Calculated properties

Calculations on a Cl atom (in Cl4Si2; bonded to Si) of the adsorbed product of the step O-H* + O-Si(SiCl3)Cl2* → (O)2Si(SiCl3)Cl* + HCl (earlier: Si2Cl6 binds at O-H and loses Cl as HCl; SiCl3 = trichlorosilyl) on hydroxylated α-Al2O3(0001), with 15.3 bridging OH per nm² (coverage 0.73 per nm²) with HSE06 ΔSCF on r2SCAN+rVV10 geometries (remark: its lab check passed, but had no case like this; the product may have lower forms) yield a core-level Cl 2p3/2 binding energy (from the vacuum level of the adsorbate-free surface, calibrated to one measured line) of 203.55 eV.

With r2SCAN, we obtain for a suspended 0.77 nm diameter [100]-oriented nanowire of diplatinum silicide (space group No. 139) (periodic Pt8Si4 cell of 12 atoms, current parallel to the wire at 300 K, weighted by atomic-sphere projections) a share of the ballistic conductance (on the undercoordinated atoms) of 83.0 %.

Calculations on chlorine transfer to the surface (TiCl4* → TiCl3* + Cl*) on Al-terminated Al3Ti(110) with an initial Al adatom density of 17.1 nm⁻² (supercell area of 1.4 nm²) with rev-vdW-DF2 (remark: DFT didn't follow the whole path) yield a Ti-Cl distance in the transition state (breaking bond) of 2.47 Å, a magnitude of the transition state's imaginary frequency (rigid slab) of 26 cm-1 and a net Bader charge on the adsorbate in the transition state of -0.74 e.

Calculations on a Si atom (bonded to 1 O at 1.68 Å, 1 N at 1.70 Å, 1 Si at 2.31 Å and 1 Ge at 2.33 Å; bonded to the added N; 0.7 Å into the Si0.75Ge0.25 from the Si0.75Ge0.25/SiO2 interface at the channel's upper face) at a Si dangling bond (backed by one Ge, one O and one Si) with added NH2 (charge 0; 0.3 Å into the amorphous SiO2 from the Si0.75Ge0.25/SiO2 interface at the channel's upper face) in a stack of HfO2/SiO2/Si0.75Ge0.25(001) (channel strained to Si) with PBEsol ΔSCF on HSE06 geometries (remark: atoms' shifts narrowly missed their lab check; one small model of the interface; the alloy is an ordered stand-in; the frozen core made Si's shifts 12% too large in test molecules) yield a core-level Si 2p binding-energy shift (relative to the same atom without the defect) of 0.13 eV, an initial-state part of the Si 2p shift (relative to the same atom without the defect) of 0.09 eV and a final-state (screening) part of the Si 2p shift (relative to the same atom without the defect) of 0.04 eV.

With r2SCAN, we obtain for an O atom (bonded to 3 Ga at 1.87 to 1.93 Å) in amorphous indium-gallium oxide (1:1 In:Ga) (quenched, defect-free, sample ID 5) (remark: such values missed their lab check; a learned potential made the glass) a quadrupole coupling C_Q of ¹⁷O of 6.33 MHz and a field-gradient asymmetry η of 0.45.

With r2SCAN+rVV10 on rescaled r2SCAN geometries, we obtain for fluorine trapped by the silicon vacancy in vanadium disilicide (space group No. 180) (2 V and 4 Si around F, counting Si vacancy formation relative to pure Si, F supplied by HF with loss of H2) (remark: not checked against measurements) a solution energy (without zero-point energy) of 3.34 eV and a solution energy (with zero-point energy from r2SCAN) of 3.27 eV.

With r2SCAN+rVV10, we obtain for ZrO2 (polar orthorhombic, No. 29) doped with La and Mo on 12.5% and 6.25% of the cation sites respectively (fully relaxed, single Zr26La4Mo2O64 SQS) a volume per cation site of 35.53 Å³ and a mean polar displacement of the anions from their fluorite sites of 0.248 Å.

Calculations on the (001) surface of SiO2 (space group P42/mnm) (rutile-type structure, 16.0 Å slab, with a stepped cut in a cell of 5.92 × 5.92 Å) with r2SCAN (remark: may depend on the slab's thickness; may be a surface state) yield a depth of the highest filled level below the vacuum level of 7.01 eV.

With r2SCAN, we obtain for Li incorporated on the Si sublattice in 3C-silicon carbide (space group No. 216) (q = -1, 2 unpaired spins) (remark: rough, as its electronic state depends on the k-points) an on-site force constant of Li (softest direction) of 4.4 eV/Å², an on-site force constant of Li (intermediate direction) of 4.8 eV/Å² and an on-site force constant of Li (stiffest direction) of 7.5 eV/Å².

With HISS, we obtain for H_i near the SiO2/Si(001) interface in model 2 (1.4 Å inside the Si at interface 1, bonds to 2 Si in the +1 charge state and to 1 Si in the -1 charge state, Fermi level at Si VBM, against molecular H2) (remark: one site in one model; includes a wider rearrangement of the stack; not checked against measurements) a formation energy (charge 0) of 0.57 eV and a formation energy (charge -1) of 1.81 eV.

Calculations on a Zn atom (bonded to 5 O; 3.90 Å from the defect) at an O vacancy (charge 0; the missing O was bonded to 2 In and 2 Zn; nearest metals In at 1.6 Å, In at 1.9 Å, Zn at 2.3 Å, Zn at 2.7 Å and Zn at 2.9 Å) in amorphous In-Ga-Zn-O (In:Ga:Zn = 5:1:6) with r2SCAN (remark: such values missed their lab check; a learned potential made the glass; the sign means little, as η is near 1) yield a quadrupole coupling C_Q of ⁶⁷Zn of -13.8 MHz and a field-gradient asymmetry η of 0.99.

With rev-vdW-DF2//r2SCAN+rVV10, we obtain for the reaction OH(surface) + 1/2 F2(g) → F(surface) + 1/2 O2(g) + 1/2 H2(g) on rearranged form of hydroxylated tetragonal SrTiO3(001), SrO-ended, with OH that bridge two Sr and lattice OH, after replacing 6.6 OH per nm² by F (1.21 nm² cell) (remark: not checked against measurements) a mean reaction energy (from zero up to this coverage) of -0.88 eV.

Calculations on Sb incorporated on the N sublattice in aluminum nitride (charge +3, spin 3/2, about C3v symmetry, nucleus: Al with 3 N at 1.82 to 1.83 Å and 1 Sb at 2.55 Å, 2.55 Å from the atom with the most spin, mean of 3 alike) with r2SCAN on HSE06 geometries (remark: the ground state is unsure) yield a quadrupole coupling eQVzz/h of ²⁷Al of 21.0 MHz and a net spin on the atom (in its Voronoi cell) of 0.113 electrons.

Calculations on an O atom (bonded to 1 In, 1 Ga and 1 Zn; 3.93 Å from the defect) at interstitial H (charge +1; as a hydroxyl; nearest metals Zn at 2.3 Å, Ga at 2.6 Å, Ga at 2.7 Å, In at 2.9 Å and Zn at 2.9 Å) in amorphous In-Ga-Zn oxide (In:Ga:Zn = 1:1:4) with r2SCAN (remark: such values missed their lab check; a learned potential made the glass) yield a quadrupole coupling C_Q of ¹⁷O of 4.93 MHz and a field-gradient asymmetry η of 0.11.

With RPBE on rescaled PBEsol geometries, we obtain for the Au impurity on the (100) surface of copper (space group No. 225) (one Au solute per 7.6 Å of ledge, unreconstructed vicinal (9 -1 1) face with ledges along [011] and terraces 11.4 Å across, energy zero taken as Au embedded mid-terrace in the top layer, replacing one Cu) (remark: not checked against measurements) a site energy (in place of a step-edge Cu atom) of -0.07 eV, a site energy (in place of a top-layer Cu atom at the step's foot) of 0.10 eV, a site energy (attached to the step as an adatom, with the extra Cu atom at the bulk's energy) of 0.09 eV and a site energy (as an adatom on the terrace, with the extra Cu atom at the bulk's energy) of 0.34 eV.

Calculations on the protolysis reaction WBr5(g) + CH3CH(CH3)OH(g) → W(CH3CH(CH3)O)Br4(g) + HBr(g) with ωB97M-V//ωB97X-D3(BJ) (remark: this method missed its lab check on transition metals' reaction enthalpies; strong spin-orbit coupling is left out) yield a reaction enthalpy at 298 K of -64.4 kJ/mol, a Gibbs energy of reaction at 100 °C and 1 bar of -53.9 kJ/mol, a Gibbs energy of reaction at 200 °C and 1 bar of -50.5 kJ/mol, a Gibbs energy of reaction at 300 °C and 1 bar of -47.0 kJ/mol and a Gibbs energy of reaction at 400 °C and 1 bar of -43.5 kJ/mol.